| Crystal | Symmetry | Functional | Result |
|---|---|---|---|
| Mn3Fe2RhAs3 | Amm2, #38 | r2SCAN+SOC | m_orb(Fe) for M ∥ c 0.045 μB; orbital contribution to the Fe magnetic moment with spins oriented along the a axis 0.035 μB; orbital contribution to the Rh magnetic moment with spins oriented along the a axis -0.012 μB |
| Zr2MnPd | P4/mmm, #123 | r2SCAN+SOC | m_orb(Zr) for M ∥ c -0.018 μB; m_orb(Mn) for M ∥ c -0.001 μB; orbital contribution to the Zr magnetic moment with spins oriented along the a axis -0.011 μB; orbital contribution to the Mn magnetic moment with spins oriented along the a axis 0.003 μB |
| NiSe4 | P21/c | r2SCAN+SOC | orbital magnetic moment of nickel with spins along [−0.05 0 1] 0.024 μB; orbital magnetic moment of nickel with spins along [1 0 0.08] 0.037 μB |
| Mn2CrGa | P4/mmm, #123 | r2SCAN+SOC | m_orb(Mn) for M ∥ c 0.012 μB; m_orb(Cr) for M ∥ c -0.018 μB; m_orb(Ga) for M ∥ c -0.004 μB; orbital contribution to the Mn magnetic moment with spins oriented along the a axis 0.010 μB; orbital contribution to the Cr magnetic moment with spins oriented along the a axis -0.017 μB; orbital contribution to the Ga magnetic moment with spins oriented along the a axis -0.001 μB |
| V2Pd8Ag | C2/m, #12 | r2SCAN+SOC | orbital magnetic moment of vanadium with spins along [−0.14 0 1] 0.030 μB; orbital magnetic moment of vanadium with spins along [0.82 0 1] 0.021 μB |
| PbFe3(PO4)(SO4)(OH)6 | R3m, #160 | r2SCAN+SOC | orbital magnetic moment of iron with spins along [0.54 1 0.05] 0.015 μB; orbital magnetic moment of iron with spins along [1 −0.03 −0.06] 0.015 μB |
| Fe2Pd3Pt | Cmmm, #65 | r2SCAN+SOC | m_orb(Fe) for M ∥ c 0.069 μB; m_orb(Pt) for M ∥ c 0.099 μB; Fe orbital moment for magnetization along the b axis 0.050 μB; Pt orbital moment for magnetization along the b axis 0.101 μB |
| Ni2Pt2Cu | Immm, #71 | r2SCAN+SOC | orbital contribution to the Ni magnetic moment with spins oriented along the a axis 0.011 μB; orbital contribution to the Cu magnetic moment with spins oriented along the a axis -0.014 μB; m_orb(Ni) for M ∥ c 0.041 μB; m_orb(Pt) for M ∥ c 0.082 μB; m_orb(Cu) for M ∥ c -0.008 μB |